Relaxed structures from a DFT study of SiI4 adsorbed on Co/Si-terminated CoSi2(110)

They can include metastable forms and reference structures, such as a clean host or a free molecule. Learned potentials proposed many of the starting structures, and made any amorphous part.

A slab (Co30I4Si61), relaxed in rev-vdW-DF2 with the first 54 atoms held:
95
Lattice="11.3475 0 0 -3.7825 10.6985 0 0 0 27.5" pbc="T T F"
Co 0 0 6
Si 6.935 0.446 6
Si 9.456 1.337 6
Co 5.043 1.783 6
Si 0.63 2.229 6
Si 3.152 3.12 6
Co -1.261 3.566 6
Si 5.674 4.012 6
Si 8.195 4.904 6
Co 3.783 5.349 6
Si -0.63 5.795 6
Si 1.891 6.687 6
Co -2.522 7.132 6
Si 4.413 7.578 6
Si 6.935 8.47 6
Co 2.522 8.915 6
Si -1.891 9.361 6
Si 0.63 10.253 6
Si 1.261 0.446 7.891
Co 8.195 0.892 7.891
Si 3.783 1.337 7.891
Si 6.304 2.229 7.891
Co 1.891 2.675 7.891
Si 8.826 3.12 7.891
Si 0 4.012 7.891
Co 6.935 4.458 7.891
Si 2.522 4.904 7.891
Si 5.043 5.795 7.891
Co 0.63 6.241 7.891
Si 7.565 6.687 7.891
Si -1.261 7.578 7.891
Co 5.674 8.024 7.891
Si 1.261 8.47 7.891
Si 3.782 9.361 7.891
Co -0.63 9.807 7.891
Si 6.304 10.253 7.891
Co 0 0 9.783
Si 6.935 0.446 9.783
Si 9.456 1.337 9.783
Co 5.043 1.783 9.783
Si 0.63 2.229 9.783
Si 3.152 3.12 9.783
Co -1.261 3.566 9.783
Si 5.674 4.012 9.783
Si 8.195 4.904 9.783
Co 3.783 5.349 9.783
Si -0.63 5.795 9.783
Si 1.891 6.687 9.783
Co -2.522 7.132 9.783
Si 4.413 7.578 9.783
Si 6.935 8.47 9.783
Co 2.522 8.915 9.783
Si -1.891 9.361 9.783
Si 0.63 10.253 9.783
Co 8.195 0.905 11.614
Co 1.88 2.675 11.647
Co 6.946 4.454 11.587
Co 5.678 8.02 11.615
Co -0.636 9.799 11.647
Si 1.249 0.441 11.687
Si 3.79 1.34 11.696
Si 6.296 2.234 11.705
Si 8.854 3.118 11.727
Si -0.027 3.986 11.725
Si 2.542 4.889 11.69
Si 5.06 5.791 11.692
Si 7.58 6.699 11.727
Si -1.303 7.584 11.727
Si 1.268 8.491 11.687
Si 3.793 9.372 11.68
Si 6.309 10.258 11.677
Co 0.621 6.24 11.752
Si 2.069 6.743 13.432
Si 0.638 2.217 13.533
Si 3.159 3.118 13.53
Si 8.085 4.86 13.513
Co 3.841 5.331 13.549
Si -0.743 5.759 13.464
Si 6.849 8.504 13.545
Co 2.554 8.959 13.54
Si -1.892 9.384 13.534
Si 0.645 10.264 13.529
Co 11.345 0 13.558
Si 7.003 0.495 13.58
Si 9.408 1.257 13.552
Co 5.05 1.794 13.57
Si 5.771 4.025 13.598
Si 4.487 7.61 13.601
Co 10.055 3.563 13.677
Co 8.79 7.114 13.68
I 9.661 3.241 16.281
I 0.958 6.364 16.291
I 8.286 7.12 16.279
Si -1.264 5.574 17.268
I -1.456 5.505 19.738

A slab (Co30I4Si61), relaxed in rev-vdW-DF2 with the first 54 atoms held:
95
Lattice="11.3475 0 0 -3.7825 10.6985 0 0 0 27.5" pbc="T T F"
Co 0 0 6
Si 6.935 0.446 6
Si 9.456 1.337 6
Co 5.043 1.783 6
Si 0.63 2.229 6
Si 3.152 3.12 6
Co -1.261 3.566 6
Si 5.674 4.012 6
Si 8.195 4.904 6
Co 3.783 5.349 6
Si -0.63 5.795 6
Si 1.891 6.687 6
Co -2.522 7.132 6
Si 4.413 7.578 6
Si 6.935 8.47 6
Co 2.522 8.915 6
Si -1.891 9.361 6
Si 0.63 10.253 6
Si 1.261 0.446 7.891
Co 8.195 0.892 7.891
Si 3.783 1.337 7.891
Si 6.304 2.229 7.891
Co 1.891 2.675 7.891
Si 8.826 3.12 7.891
Si 0 4.012 7.891
Co 6.935 4.458 7.891
Si 2.522 4.904 7.891
Si 5.043 5.795 7.891
Co 0.63 6.241 7.891
Si 7.565 6.687 7.891
Si -1.261 7.578 7.891
Co 5.674 8.024 7.891
Si 1.261 8.47 7.891
Si 3.782 9.361 7.891
Co -0.63 9.807 7.891
Si 6.304 10.253 7.891
Co 0 0 9.783
Si 6.935 0.446 9.783
Si 9.456 1.337 9.783
Co 5.043 1.783 9.783
Si 0.63 2.229 9.783
Si 3.152 3.12 9.783
Co -1.261 3.566 9.783
Si 5.674 4.012 9.783
Si 8.195 4.904 9.783
Co 3.783 5.349 9.783
Si -0.63 5.795 9.783
Si 1.891 6.687 9.783
Co -2.522 7.132 9.783
Si 4.413 7.578 9.783
Si 6.935 8.47 9.783
Co 2.522 8.915 9.783
Si -1.891 9.361 9.783
Si 0.63 10.253 9.783
Co 8.184 0.895 11.587
Co 1.902 2.674 11.647
Co 6.935 4.443 11.614
Co 0.636 6.249 11.647
Co 5.67 8.027 11.615
Si 1.24 0.46 11.69
Si 3.81 1.362 11.725
Si 6.276 2.231 11.728
Si 8.834 3.115 11.705
Si -0.007 4.009 11.696
Si 2.534 4.908 11.687
Si 5.039 5.789 11.677
Si 7.554 6.676 11.68
Si -1.269 7.557 11.687
Si 1.302 8.464 11.727
Si 3.767 9.348 11.727
Si 6.287 10.257 11.692
Co -0.621 9.808 11.751
Si -2.069 9.304 13.431
Co 11.29 0.017 13.549
Si 7.046 0.489 13.513
Si 0.623 2.23 13.53
Si 3.146 3.132 13.533
Si -0.645 5.784 13.529
Si 1.893 6.663 13.534
Co 8.793 7.089 13.54
Si 4.498 7.545 13.545
Si 0.742 10.288 13.464
Si 9.36 1.324 13.597
Co 10.08 3.555 13.57
Si 5.723 4.092 13.552
Si 8.127 4.854 13.58
Co 3.785 5.349 13.558
Si 6.86 8.438 13.6
Co 5.075 1.785 13.677
Co 2.556 8.934 13.681
I 5.472 2.108 16.279
I 3.06 8.927 16.278
I -0.954 9.688 16.3
Si 1.267 10.476 17.268
I 1.446 10.54 19.738

A slab (Co30I4Si61), relaxed in rev-vdW-DF2 with the first 54 atoms held:
95
Lattice="11.3475 0 0 -3.7825 10.6985 0 0 0 27.5" pbc="T T F"
Co 0 0 6
Si 6.935 0.446 6
Si 9.456 1.337 6
Co 5.043 1.783 6
Si 0.63 2.229 6
Si 3.152 3.12 6
Co -1.261 3.566 6
Si 5.674 4.012 6
Si 8.195 4.904 6
Co 3.783 5.349 6
Si -0.63 5.795 6
Si 1.891 6.687 6
Co -2.522 7.132 6
Si 4.413 7.578 6
Si 6.935 8.47 6
Co 2.522 8.915 6
Si -1.891 9.361 6
Si 0.63 10.253 6
Si 1.261 0.446 7.891
Co 8.195 0.892 7.891
Si 3.783 1.337 7.891
Si 6.304 2.229 7.891
Co 1.891 2.675 7.891
Si 8.826 3.12 7.891
Si 0 4.012 7.891
Co 6.935 4.458 7.891
Si 2.522 4.904 7.891
Si 5.043 5.795 7.891
Co 0.63 6.241 7.891
Si 7.565 6.687 7.891
Si -1.261 7.578 7.891
Co 5.674 8.024 7.891
Si 1.261 8.47 7.891
Si 3.782 9.361 7.891
Co -0.63 9.807 7.891
Si 6.304 10.253 7.891
Co 0 0 9.783
Si 6.935 0.446 9.783
Si 9.456 1.337 9.783
Co 5.043 1.783 9.783
Si 0.63 2.229 9.783
Si 3.152 3.12 9.783
Co -1.261 3.566 9.783
Si 5.674 4.012 9.783
Si 8.195 4.904 9.783
Co 3.783 5.349 9.783
Si -0.63 5.795 9.783
Si 1.891 6.687 9.783
Co -2.522 7.132 9.783
Si 4.413 7.578 9.783
Si 6.935 8.47 9.783
Co 2.522 8.915 9.783
Si -1.891 9.361 9.783
Si 0.63 10.253 9.783
Co 8.207 0.888 11.587
Co 6.939 4.455 11.615
Co 0.625 6.233 11.647
Co 5.673 8.038 11.614
Co -0.642 9.808 11.647
Si 1.233 0.421 11.725
Si 3.803 1.323 11.689
Si 6.321 2.225 11.692
Si 8.841 3.134 11.727
Si -0.042 4.018 11.727
Si 2.529 4.925 11.687
Si 5.054 5.806 11.68
Si 7.569 6.692 11.677
Si -1.273 7.574 11.687
Si 1.268 8.473 11.696
Si 3.775 9.366 11.705
Si 6.332 10.251 11.728
Co 1.881 2.674 11.752
Si 3.33 3.178 13.431
Si 9.346 1.295 13.512
Co 5.101 1.766 13.549
Si 0.518 2.193 13.464
Si 8.11 4.937 13.545
Co 3.816 5.393 13.54
Si -0.632 5.818 13.533
Si 1.906 6.698 13.529
Si -1.885 9.35 13.533
Si 0.638 10.252 13.529
Si 7.031 0.459 13.598
Si 5.749 4.044 13.601
Co 8.823 7.132 13.558
Si 4.481 7.628 13.58
Si 6.886 8.389 13.552
Co 2.528 8.927 13.57
Co 10.051 3.549 13.68
Co 7.533 10.696 13.677
I 2.216 2.792 16.292
I 9.549 3.556 16.278
I 7.136 10.373 16.278
Si -0.004 2.006 17.269
I -0.191 1.939 19.74

A slab (Co30I4Si61), relaxed in rev-vdW-DF2 with the first 54 atoms held:
95
Lattice="11.3475 0 0 -3.7825 10.6985 0 0 0 27.5" pbc="T T F"
Co 0 0 6
Si 6.935 0.446 6
Si 9.456 1.337 6
Co 5.043 1.783 6
Si 0.63 2.229 6
Si 3.152 3.12 6
Co -1.261 3.566 6
Si 5.674 4.012 6
Si 8.195 4.904 6
Co 3.783 5.349 6
Si -0.63 5.795 6
Si 1.891 6.687 6
Co -2.522 7.132 6
Si 4.413 7.578 6
Si 6.935 8.47 6
Co 2.522 8.915 6
Si -1.891 9.361 6
Si 0.63 10.253 6
Si 1.261 0.446 7.891
Co 8.195 0.892 7.891
Si 3.783 1.337 7.891
Si 6.304 2.229 7.891
Co 1.891 2.675 7.891
Si 8.826 3.12 7.891
Si 0 4.012 7.891
Co 6.935 4.458 7.891
Si 2.522 4.904 7.891
Si 5.043 5.795 7.891
Co 0.63 6.241 7.891
Si 7.565 6.687 7.891
Si -1.261 7.578 7.891
Co 5.674 8.024 7.891
Si 1.261 8.47 7.891
Si 3.782 9.361 7.891
Co -0.63 9.807 7.891
Si 6.304 10.253 7.891
Co 0 0 9.783
Si 6.935 0.446 9.783
Si 9.456 1.337 9.783
Co 5.043 1.783 9.783
Si 0.63 2.229 9.783
Si 3.152 3.12 9.783
Co -1.261 3.566 9.783
Si 5.674 4.012 9.783
Si 8.195 4.904 9.783
Co 3.783 5.349 9.783
Si -0.63 5.795 9.783
Si 1.891 6.687 9.783
Co -2.522 7.132 9.783
Si 4.413 7.578 9.783
Si 6.935 8.47 9.783
Co 2.522 8.915 9.783
Si -1.891 9.361 9.783
Si 0.63 10.253 9.783
Co 1.909 2.662 11.601
Co 0.622 6.247 11.605
Co -0.621 9.822 11.598
Si 1.267 0.445 11.696
Co 8.18 0.894 11.741
Si 3.809 1.342 11.747
Si 6.264 2.219 11.729
Si 8.839 3.125 11.678
Si 0.029 4.014 11.666
Co 6.922 4.449 11.737
Si 2.516 4.907 11.678
Si 5.019 5.805 11.688
Si 7.573 6.699 11.685
Si -1.261 7.595 11.687
Co 5.675 8.024 11.661
Si 1.261 8.467 11.679
Si 3.771 9.343 11.687
Si 6.321 10.247 11.688
Si 9.61 1.388 13.449
Si 8.347 4.956 13.449
Si 6.814 0.392 13.473
Co -1.19 3.588 13.518
Si 5.548 3.988 13.476
Si 1.819 6.665 13.544
Si 4.373 7.569 13.515
Si 6.962 8.48 13.518
Si 0.721 2.247 13.599
Si 3.031 3.143 13.554
Co 3.742 5.354 13.561
Si -0.561 5.843 13.581
Co -2.503 7.168 13.553
Co 2.496 8.892 13.56
Si -1.798 9.392 13.578
Si 0.549 10.156 13.561
Co -3.74 10.688 13.563
Co 4.997 1.769 13.709
I 4.542 1.62 16.274
I 8.482 0.839 16.658
I 7.169 4.656 16.678
Si 6.671 2.348 17.453
I 6.377 2.236 19.898

A slab (Co30I4Si61), relaxed in rev-vdW-DF2 with the first 54 atoms held:
95
Lattice="11.3475 0 0 -3.7825 10.6985 0 0 0 27.5" pbc="T T F"
Co 0 0 6
Si 6.935 0.446 6
Si 9.456 1.337 6
Co 5.043 1.783 6
Si 0.63 2.229 6
Si 3.152 3.12 6
Co -1.261 3.566 6
Si 5.674 4.012 6
Si 8.195 4.904 6
Co 3.783 5.349 6
Si -0.63 5.795 6
Si 1.891 6.687 6
Co -2.522 7.132 6
Si 4.413 7.578 6
Si 6.935 8.47 6
Co 2.522 8.915 6
Si -1.891 9.361 6
Si 0.63 10.253 6
Si 1.261 0.446 7.891
Co 8.195 0.892 7.891
Si 3.783 1.337 7.891
Si 6.304 2.229 7.891
Co 1.891 2.675 7.891
Si 8.826 3.12 7.891
Si 0 4.012 7.891
Co 6.935 4.458 7.891
Si 2.522 4.904 7.891
Si 5.043 5.795 7.891
Co 0.63 6.241 7.891
Si 7.565 6.687 7.891
Si -1.261 7.578 7.891
Co 5.674 8.024 7.891
Si 1.261 8.47 7.891
Si 3.782 9.361 7.891
Co -0.63 9.807 7.891
Si 6.304 10.253 7.891
Co 0 0 9.783
Si 6.935 0.446 9.783
Si 9.456 1.337 9.783
Co 5.043 1.783 9.783
Si 0.63 2.229 9.783
Si 3.152 3.12 9.783
Co -1.261 3.566 9.783
Si 5.674 4.012 9.783
Si 8.195 4.904 9.783
Co 3.783 5.349 9.783
Si -0.63 5.795 9.783
Si 1.891 6.687 9.783
Co -2.522 7.132 9.783
Si 4.413 7.578 9.783
Si 6.935 8.47 9.783
Co 2.522 8.915 9.783
Si -1.891 9.361 9.783
Si 0.63 10.253 9.783
Co 1.881 2.678 11.587
Co 6.946 4.457 11.649
Co 0.631 6.227 11.613
Co 5.68 8.032 11.648
Co -0.635 9.809 11.615
Si 1.246 0.433 11.727
Si 3.766 1.341 11.692
Si 6.285 2.242 11.689
Si 8.854 3.146 11.725
Si -0.027 4.014 11.727
Si 2.529 4.898 11.704
Si 5.036 5.793 11.695
Si 7.577 6.691 11.688
Si -1.266 7.572 11.678
Si 1.25 8.459 11.679
Si 3.775 9.34 11.686
Si 6.347 10.247 11.728
Co 8.207 0.893 11.751
Si 6.758 0.387 13.43
Si 9.569 1.374 13.464
Co 4.987 1.799 13.549
Si 0.743 2.272 13.512
Si 5.662 4.012 13.528
Si 8.191 4.915 13.533
Si 4.397 7.567 13.528
Si 6.937 8.447 13.534
Co 2.489 8.872 13.54
Si -1.806 9.329 13.546
Si 3.058 3.107 13.597
Co 3.775 5.339 13.568
Si -0.58 5.876 13.552
Si 1.822 6.637 13.58
Co -2.519 7.133 13.558
Si 0.556 10.22 13.599
Co 0.035 0.019 13.681
Co -1.227 3.568 13.677
I 0.531 0.012 16.278
I 7.865 0.797 16.305
I -0.822 3.894 16.275
Si 10.092 1.568 17.272
I 10.28 1.639 19.741
